Computed values

At the PBE+D3(BJ) level, ZrTi₂SnS₈ (C2/m, #12) (ε_[100] = +1.5%, uniaxial) shows an electronic DOS in a window of about ±0.4 eV centered on the Fermi energy of 0.150 states/eV per atom, a strain energy of 0.367 meV/atom and a uniaxial normal stress (compression negative) of 0.512 GPa.
According to DFT-LDA, MoFeB (Fmmm, #69) has an electronic DOS in a window of about ±0.4 eV centered on the Fermi energy of 0.822 states/eV per atom and a maximum atom-resolved spin moment of 1.472 μ_B.
At the GGA-PBEsol level, FeNiO₂ (C2/m, #12) (remark: doubtful: the average over energy may be far from the value at the Fermi level itself, and can even change the other way) shows an electronic DOS in a window of about ±0.4 eV centered on the Fermi energy of 0.732 states/eV per atom.
At the rev-vdW-DF2 level, Sn₄Si₄C₅Ge₃ (P3m1, #156) shows an electronic DOS in a window of about ±0.4 eV centered on the Fermi energy of 0.153 states/eV per atom.
At the DFT-LDA level, Cu3As (I-43d) (-1.5% uniaxial strain along [001]) shows an electronic DOS in a window of about ±0.4 eV centered on the Fermi energy of 0.245 states/eV per atom, a strain energy of 1.030 meV/atom and a uniaxial normal stress (compression negative) of -1.593 GPa.
According to optB88-vdW, MoReTe₄ (C2/m, #12) (ε_[010] = +1.2%, uniaxial) has an electronic DOS in a window of about ±0.4 eV centered on the Fermi energy of 0.405 states/eV per atom.
According to GGA-PBE, SbNb₂AsO₁₀ (Pm, #6) (biaxially strained by +2.4% in the (001) plane) (remark: doubtful) has an electronic DOS in a window of about ±0.4 eV centered on the Fermi energy of 0.122 states/eV per atom.
According to GGA-PBEsol, HfNb₅CN₅ (P4mm, #99) has an electronic DOS in a window of about ±0.4 eV centered on the Fermi energy of 0.439 states/eV per atom.
According to rev-vdW-DF2, TaPtSe4 (C2/c) has an electronic DOS in a window of about ±0.4 eV centered on the Fermi energy of 0.501 states/eV per atom.
At the DFT-LDA level, Hf₅Nb₂N₇ (C2/m, #12) shows an electronic DOS in a window of about ±0.4 eV centered on the Fermi energy of 0.291 states/eV per atom.
At the PBE+D3(BJ) level, LaSb2 (Cmce) (on the lattice of LaBi2) (remark: doubtful) shows an electronic DOS in a window of about ±0.4 eV centered on the Fermi energy of 0.451 states/eV per atom.
According to revPBE, SiNb₂N₃ (P3̄m1, #164) (biaxially strained by -3.6% in the (0001) plane) has an electronic DOS in a window of about ±0.4 eV centered on the Fermi energy of 0.292 states/eV per atom.